Simulation summary

With DFT-PBEsol, we obtain for P21/c Hf₀.₅Zr₀.₅O₂ with 3.12% of the cations replaced by Ca, charge-balanced by O vacancies at 1.56% site concentration (in-plane lattice fixed to the polar phase's (111) plane at +2% biaxial strain, most stable orientation of this phase, one Zr₁₆Hf₁₅CaO₆₃ special quasirandom structure) (remark: not checked against measurements) a shortest pseudocubic lattice parameter of 4.954 Å, a middle pseudocubic lattice parameter of 5.118 Å and a largest of the three pseudocubic cell lengths of 5.324 Å.
With DFT (r2SCAN), we obtain for Rh (fcc) sigma-9 (221)[11̄0] symmetric tilt boundary containing N (area per solute atom of 0.87 nm²) (remark: only its sign was checked against measurements; the host has moments that may be an artifact) a ΔW_sep per solute atom (Rice-Wang), as-cleaved solute site, negative for embrittlement of -1.00 eV and a W_sep(segregated) − W_sep(clean), as-cleaved solute position of -0.18 J m⁻².
Calculations on a surface O atom (bonded to Si, and to Zr of the adsorbate; 0.3 Å below the adsorbate-free surface's top heavy atom) beside the adsorbed product of the step O-SiMe3* + ZrCl4 → O-ZrCl3* + SiMe3Cl (earlier: SiMe3(NMe2) binds at O-H and loses NMe2 as HNMe2) on α-cristobalite SiO₂(101) surface with 4.9 single silanol groups per nm² (adsorption density 0.61 nm⁻²) with r²SCAN ΔSCF on r²SCAN+rVV10 geometries (remark: its lab check passed, but had no case like this; the product may have lower forms) yield an EB(O 1s) (adsorbate-free surface E_vac = 0, calibrated to one experimental line) of 537.24 eV, an O 1s BE shift from the substrate signal of -0.73 eV, an initial-state contribution to the O 1s core-level shift relative to the substrate peak of 0.03 eV and a core-hole screening contribution to the O 1s BE shift relative to the substrate signal of -0.76 eV.
With DD-PBE0, we obtain for interstitial O in amorphous Ga2O3 (at a site where it rests at charge 0 as a peroxide ion, with O bonded to Ga at 1.88 Å, Ga at 2.08 Å, and O bonded to Ga at 1.88 Å, Ga at 2.01 Å) (remark: a learned potential made the glass; not checked against measurements, and a related check on crystals missed; one site in one model) a (0/2-) level's depth below the conduction band minimum of 2.46 eV and a (0/2-) level relative to the valence band maximum of 2.51 eV.
With optB86b-vdW, we obtain for 4L-WSe₂ (AbA BcB AbA BaB) (site order: bottom to top, uppercase = anion) (remark: not checked against measurements) a change in average atomic-site electrostatic potential from layer 1 to layer 2 (numbered from the bottom up) of -39.2 mV, a change in average atomic-site electrostatic potential from layer 2 to layer 3 (numbered from the bottom up) of 48.0 mV and a change in average atomic-site electrostatic potential from layer 3 to layer 4 (numbered from the bottom up) of -8.2 mV.
Calculations on thermal ALD of Ir on Ir(211) from Ir(C2H4)2Cp, then O3 (doses: 10 Pa for 2 s then 100 Pa for 10 s, with 5 s purges) with a mean-field microkinetic model on rev-vdW-DF2 (worse than guessing on published processes) (remark: this model missed its lab check; every site acts as a step edge in the model; the precursor already loosens a ligand as it lands; the model has no sink for the precursor's carbon, so any that stays limits growth; saturation is unsure, as dense layers rebuild the surface; no growth of Ir, with solid IrO2 favoured; that may be false, as this functional puts deposition too far uphill) yield a net number of Ir atoms deposited per unit area per cycle at 100 °C of 0.00 atoms/nm² and a net number of Ir atoms deposited per unit area per cycle at 200 °C of 0.00 atoms/nm².
Calculations on one H2 molecule in amorphous Si-O-C network in which 9% of the atoms are C and none are H (model stoichiometry Si₄₂C₁₀O₆₄) (static geometry at the minimum-energy site of one simulation cell, centre 2.94 Å from the closest atom of the guest-free glass, closest contact H···O = 2.59 Å) with r²SCAN+rVV10 (remark: the glass is a bond-switching model) yield a molecular Bader charge of 0.00 e, a molecular bond length of 0.747 Å, a maximum atomic displacement of the glass of 0.01 Å and a ΔE_strain of the amorphous host of 0.00 eV.
With r²SCAN+rVV10, we obtain for one He atom in hydrogenated amorphous silicon carbonitride (SiCN:H) with 39% H (modelled as Si36N22C28H54) (at one cell's bottleneck, in a ring of 12 Si, 5 C and 7 N atoms, centred 1.76 Å from the nearest atom of the undisturbed glass, closest contact He to H 1.93 Å) (remark: not checked against measurements; the glass is a bond-switching model) a permeation barrier (highest point on the lowest-barrier path through the glass, relative to the free gas) of 0.42 eV, an overall diffusion barrier along the optimal minimum-energy path (MEP) through the glass, referenced to the lowest-energy site of 0.45 eV and a ΔZPE (permeation barrier) of 0.05 eV.
With transition-state theory with Eckart tunneling on r²SCAN-D4//ωB97X-D3(BJ), we obtain for the gas-phase reaction Hf(CH3)2Cp2 + SiF(OH)(OSiH3)2 → Hf(OSiF(OSiH3)2)(CH3)2Cp + CpH (second reactant: a molecular model of a silanol beside a fluoride; surface modeled: silica) (remark: not checked against measurements; part of the path wasn't followed, so the barrier may be higher) a common logarithm of the high-pressure limiting rate coefficient in cm³ molecule⁻¹ s⁻¹ at 100 °C of -23.0, a common logarithm of the high-pressure limiting rate coefficient in cm³ molecule⁻¹ s⁻¹ at 200 °C of -21.8, a common logarithm of the high-pressure limiting rate coefficient in cm³ molecule⁻¹ s⁻¹ at 300 °C of -21.0 and a common logarithm of the high-pressure limiting rate coefficient in cm³ molecule⁻¹ s⁻¹ at 400 °C of -20.4.
With RPBE, we obtain for a single Cu adatom on the W_0.75Zn_0.25 top layer of W(110) (remark: the same calculation in r2SCAN+rVV10 missed its lab check on metal adatoms; the added element's arrangement is assumed) an adsorption energy relative to the free atom (negative = bound) of -3.043 eV.
Calculations on the reaction Al* + 3 F* + 2 HNMe2(g) → AlF(NMe2)2(g) + 2 HF(g) at the added Al atom (originally bonded to 5 F) on α-AlF3(01-12) with one added AlF3 unit (1.92 nm² cell) with HSE06-D3(BJ)//r²SCAN+rVV10 (remark: r2SCAN+rVV10 missed its lab check on which materials etch) yield an energy change of the overall reaction per etched atom of 5.07 eV.
Calculations on interstitial Ti in monoclinic ZrO2 [P21/c] with hybrid DFT (HSE06) (remark: a lower state may be missing; less sure for a partly filled d or f shell; the host's gap may be too narrow; this method missed its lab check) yield a (4+/3+) level relative to the valence band maximum of 2.53 eV, a (4+/3+) level's depth below the conduction band minimum of 2.73 eV, a (3+/2+) level relative to the valence band maximum of 3.23 eV, a (3+/2+) level's depth below the conduction band minimum of 2.03 eV, a (2+/+) level relative to the valence band maximum of 4.10 eV and a (2+/+) level's depth below the conduction band minimum of 1.17 eV.
With ωB97X-D3(BJ), we obtain for gaseous Ga(iPr)3⁻ (doublet, anion of: triisopropylgallium) a zero-point energy of 7.557 eV.
Calculations on an O vacancy near the interface of SiO₂ on the ±c polar faces of 4H-SiC (5.2 Å into the amorphous SiO2 from interface 1, the Si face, (0001), of 4H-SiC against SiO2, total charge 0, reaction: Si-Si + HF → Si-F + H-Si) with RPBE (remark: one path at one site in one model; not checked against measurements) yield an initial-state energy, EIS, with the lone neutral site and HF in the gas phase as the energy zero of 0.24 eV, a transition-state energy relative to the isolated neutral site and gas-phase HF of 1.82 eV and a relative energy of the final state (zero: separated neutral site and HF gas molecule) of -1.35 eV.
With scalar-relativistic r²SCAN, we obtain for the Zn–Se pair (neutral atoms, isolated) (sign convention: + for a positive Se end, state: lowest found) a dipole moment at a separation of 1.2 Å of -1.47 D, a dipole moment at a separation of 1.3 Å of -1.98 D, a dipole moment at a separation of 1.4 Å of -2.43 D, a dipole moment at a separation of 1.5 Å of -2.85 D, a dipole moment at a separation of 1.6 Å of -3.22 D and a dipole moment at a separation of 1.8 Å of -3.89 D.
Calculations on ZnEt2 adsorbed on bare rutile SnO2(110) (coverage 0.78 per nm², reacted: split into ZnC2H5 (on O) and C2H5 (on O), 1 Zn-C bond opened) with rev-vdW-DF2//r²SCAN+rVV10 (remark: not checked against measurements; electrons probably enter the slab's conduction band, so it's sensitive to the cell and method; depends on the slab's thickness; other products may be lower) yield an energy change on reactive adsorption of the gas-phase molecule (negative if exothermic) of -3.22 eV.
Calculations on benzaldehyde adsorbed on Si(100)-(2×1), with one H on each dimer atom (coverage 0.85 per nm², reacted: C7H7O (with H from the surface, on Si)) with RPBE-D3//r²SCAN+rVV10 (remark: not checked against measurements; other products may be lower) yield an energy change on reactive adsorption of the gas-phase molecule (negative if exothermic) of -1.40 eV.
With rev-vdW-DF2//r²SCAN+rVV10, we obtain for the etch reaction HfF4(s) + 3 Hacac(g) → HfF(acac)3(g) + 3 HF(g) of crystalline HfF₄ [C2/c] (remark: only r2SCAN+rVV10 has a lab check's verdict) an energy change of the overall reaction per etched atom of 1.99 eV.
With hybrid DFT (HSE06), we obtain for O interstitial in 2:1:3 (In:Ga:Zn) amorphous In-Ga-Zn oxide (at a site where it rests at charge 0 as a peroxide ion, with O bonded to Zn at 2.01 Å, Zn at 2.01 Å, Zn at 2.05 Å, and O bonded to Zn at 1.92 Å, In at 2.20 Å) (remark: a learned potential made the glass; not checked against measurements, and a related check on crystals missed; one site in one model) a (0/2-) level relative to the valence band maximum of 1.37 eV.
Calculations on the gas-phase dissociative electron attachment e⁻ + RuCp(CO)2 → Ru(CO)2 + Cp⁻ with ωB97M-V//ωB97X-D3(BJ) (remark: not checked against measurements) yield an Eth (thermochemical, 0 K) of 2.38 eV.
Calculations on the reaction EtOH → OEt* + H* (by O-H scission; EtOH = ethanol) on a-WO₃ surface (4.1 OH nm⁻²) representing the native oxide of tungsten (10 Pa gas pressure, 1.46 nm² cell) with transition-state theory on optB88-vdW//r²SCAN+rVV10 (remark: r2SCAN+rVV10 missed its lab check on sticking probabilities; one patch of a glass that a learned potential made; with estimated vibrations) yield an Arrhenius activation energy at 250 °C, relative to the adsorbed state of 1.02 eV, a log10 of the surface reaction rate constant relative to the adsorbed state, k in s⁻¹, T = 250 °C of 3.7, a log10 of the reverse rate constant in s⁻¹ at 250 °C of 5.4 and a log10 of the forward turnover frequency in s⁻¹ at 250 °C, neglecting the reverse reaction of -1.1.
With RPBE, we obtain for a near-interface Si dangling bond with three Si back-bonds at HfO₂/Si(001) (0.7 Å into the Si from interface 2, the lower (001) face of Si against HfO2, total charge 0, reaction: Si• + HCl → Si-Cl + H) (remark: one path at one site in one model; the released atom ends up bonded, not free; the products have a lower arrangement; not checked against measurements) a reverse energy barrier of 1.12 eV and an EFS − EIS of -1.12 eV.
With PBE0-D3(BJ), we obtain for the gas-phase reaction SeMe2 → SeMe + Me a reactant Se-C distance to the leaving group of 1.940 Å, a total Wiberg-Mayer bond order to the dissociating ligand of 1.02, a relaxed bond stiffness (inverse compliance) of the bond being cleaved of 267 N/m, a Bader charge of the leaving ligand in the reactant of -0.09 e and a ΔE_elec for dissociation into unrelaxed fragments of 316 kJ mol⁻¹.
Calculations on a defect pair of H at an interstitial site and N at an interstitial site in monoclinic hafnium dioxide (total magnetic moment 0 μB for q = 0 and 1 μB for q = -1) with DD-r²SCAN + one-dimensional multiphonon theory with HSE06 coupling (remark: a lower electronic state was found; one charge is never the lowest (negative U); from an extrapolated curve; other routes probably dominate; such values missed their lab check badly, and real capture can be far faster) yield a direct MPE electron capture cross section at 300 K (initial charge 0) of 1.4e-20 cm².